Computed values

Compound; Symmetry; System; Method; Result
LiAlS2; P3m1; Cd substituting for Al, 1 in 9; GGA-PBEsol; "lattice constant a 3.759 Å; lattice constant c 6.520 Å; mean distance from the doped site to its 4 nearest neighbours 2.548 Å; change in volume per atom 1.226 %"
Hf4ZrS10; C2/m; -; PBE+D3(BJ); mean spacing of the layers 5.751 Å
LaRu2Cd2B; P4/mmm, #123; Ag-on-Ru substitution (Ag(Ru)), sublattice concentration 1/8; MACE-MPA-0 (machine-learned potential); substitution energy -0.2 eV
GeBi2Te4; R3m; -; r2SCAN+rVV10; "lattice constant a 4.316 Å; lattice constant c 42.47 Å"
ZrHfN2; P4/mmm, #123; neutral N vacancy (V(N)) (next to 4 Hf and 2 Zr), 32-atom simulation cell; GGA-PBE; density of states within about 0.4 eV of the Fermi level 0.336 states/eV per atom
SnSiGe2; R3m, #160; neutral Ge antisite on the Si site (Ge(Si)) (site 2 of 2), 32-atom simulation cell; GGA-PBE; density of states within about 0.4 eV of the Fermi level 0.081 states/eV per atom
TiPtSi; Pnma, #62; (010) facet, t_film = 9.5 Å; GGA-PBE; surface energy 2.2 J/m2
Heusler MnAu2Al; -; -; GGA-PBE; volume 16 Å³/atom